DFT results

- InGa₂B₂P₅ (I4̄m2): GGA-PBEsol lattice constant a 3.579 Å, lattice constant c 26.85 Å, density 4.159 g/cm³, mean distance to the nearest neighbour 2.180 Å, shortest distance between two atoms 2.069 Å
- TiCrC₂ (R3̄m), W(Cr) center, site fraction 1/7: GGA-PBEsol lattice constant a 2.949 Å, lattice constant c 14.55 Å, mean distance from the doped site to its 6 nearest neighbours 2.101 Å, change in volume per atom 2.178 %
- CdHgTe2 (P-4m2): GGA-PBEsol lattice constant a 4.607 Å, lattice constant c 6.490 Å
- In₂AlGaAs₃Sb (Pm), Hg(Al) center, site fraction 1/4: GGA-PBEsol lattice constant a 6.977 Å, lattice constant b 4.165 Å, lattice constant c 7.416 Å, mean distance from the doped site to its 4 nearest neighbours 2.632 Å, change in volume per atom 0.713 %
- W₂MoSi₆ (Fmmm): GGA-PBEsol lattice constant a 4.527 Å, lattice constant b 7.820 Å, lattice constant c 13.58 Å, density 8.736 g/cm³, mean distance to the nearest neighbour 2.591 Å, shortest distance between two atoms 2.583 Å
- MoRu₃ (P6₃/mmc): DFT-LDA lattice constant a 5.402 Å, lattice constant c 4.285 Å, density 12.24 g/cm³, mean distance to the nearest neighbour 2.649 Å, shortest distance between two atoms 2.648 Å
- TiSn3Se8 (P-3m1), Bi substituting for Sn (site 2 of 2), 1 in 9: PBE+D3(BJ) lattice constant a 3.778 Å, lattice constant c 23.69 Å, mean distance from the doped site to its 6 nearest neighbours 2.842 Å, change in volume per atom 0.634 %
- Ti₂TaVSi₄ (Pmm2), Zr(V) center, site fraction 1/4: GGA-PBE lattice constant a 3.576 Å, lattice constant b 7.467 Å, lattice constant c 4.474 Å, mean distance from the doped site to its 12 nearest neighbours 2.880 Å, change in volume per atom 2.312 %
- cubic SrSnO₃ (Pm3̄m): GGA-PBE lattice constant a 4.108 Å, density 6.091 g/cm³, mean distance to the nearest neighbour 2.224 Å, mean distance from Sr to its 12 nearest neighbours 2.905 Å [experiment: SrSnO3 (orthorhombic, Pnma): density 6.56 g/cm³ (powder, X-ray density)]
- MoTe2 (P21/m), Sb substituting for Te (site 2 of 4), 6.25% Sb: PBE+D3(BJ) lattice constant a 6.331 Å, lattice constant b 3.465 Å, lattice constant c 13.16 Å, mean distance from the doped site to its 3 nearest neighbours 2.743 Å, change in volume per atom -0.834 %
- Sc₃AlN₄ (Pm3̄m), Si(N) center (next to 6 Sc), site fraction 1/16: GGA-PBE lattice constant a 4.499 Å, mean distance from the doped site to its 6 nearest neighbours 2.405 Å, change in volume per atom 4.700 %
- Fe₂Co, (010) thin film, slab thickness ca. 8 Å, Miller indices {110} referred to the underlying cubic lattice: GGA-PBEsol lattice constant a 2.788 Å, lattice constant b 11.89 Å, mean distance to the nearest neighbour 2.389 Å, height between the outermost atoms 5.981 Å